First-principles data

| Crystal | Symmetry | Theory | Bulk modulus K [GPa] |
|---|---|---|---|
| gold indium silicide (Au₄InSi) | P1̄, #2 | MACE-MPA-0 (machine-learned potential) | 63 |